1. Y3Ag3Al7Ge (space group Cm), close pair: r²SCAN shortest distance between the two Ge atoms 2.786 Å